Computed values

At the DFT (PBEsol) level, a neutral phosphorus vacancy (site 2 of 2) in titanium monophosphide (TiP) [P6_3/mmc, hexagonal] (32-atom cell) shows an average DOS within approximately ±0.4 eV of the Fermi level of 0.542 states/eV per atom. According to r2SCAN meta-GGA, AlIn5WO12 [P1, triclinic] has a mass density of 7.171 g/cm³, a mean nearest-neighbour distance of 1.973 Å, an a-axis length of 6.004 Å, a lattice constant b of 6.279 Å, a cell length c of 6.295 Å and an avg. distance from Al to its 6 NNs of 2.049 Å. According to DFT (PBEsol), rock-salt lead(II) selenide [Fm-3m, cubic] has a theoretical largest eigenvalue gap in the neighborhood of the Fermi level of 0.306 eV and a theoretical energy gap between occupied and unoccupied states of 0.306 eV. In experiments on it, the band gap is 0.27 eV (approximate). At the r2SCAN meta-GGA level, CdZn2S2Se [P3m1] shows a theoretical Eg^dir of 1.198 eV. At the PBE+D3(BJ) level, a 2D sheet of ordered Zn0.25Cd0.75Se [I-42m, tetragonal] (5 layers) shows a mean nearest-neighbour distance of 2.621 Å, a thickness d from the bottommost to the topmost atom of 21.86 Å and a mean interlayer distance of 4.720 Å. At the DFT (PBE) level, a slab cut parallel to the (001) plane of Ni2Cu3 (about 13 Å thick ({110} on the underlying cubic axes), with Co for the outermost Ni) shows a largest local magnetic moment (spin contribution) of 1.849 Bohr magnetons. According to r2SCAN meta-GGA, a neutral nitrogen vacancy (site 2 of 4) in Ge2SiN4 [Cc, monoclinic] (28-atom cell, from the pure elements) has a defect formation energy of 3.57 eV. According to DFT-LDA, a substitutional chlorine impurity at the sulfur site (site 2 of 3) in ordered ZnS0.6Se0.4 [Cm, monoclinic] (1 in 9) has a theoretical largest eigenvalue gap in the neighborhood of the Fermi level of 1.328 eV and a theoretical energy gap between occupied and unoccupied states of 0.000 eV. According to DFT (PBEsol), arsenopyrite (iron sulfarsenide) (remark: doubtful) has a theoretical VBM–CBM gap of 0.67 eV. Experiment gives it a band gap of 0.78 eV. At the SevenNet-0 (machine-learned potential) level, a sheet of PbSnO2 [P21/m] (1 layer) (remark: doubtful: it includes the strain energy of another functional's geometry) shows a heat of formation of -1.24 eV per atom. According to r2SCAN meta-GGA, the (010) surface of CdV2O6 [C2/m] (7.2 Å film) has a valence band maximum below the vacuum level of 7.77 eV. According to DFT (PBEsol), a neutral interstitial oxygen atom in wurtzite magnesium sulphide [P6_3mc, hexagonal] (under +1.6% of biaxial strain in the (0001) plane, 36-atom cell, S-rich) has a defect formation energy of -0.87 eV.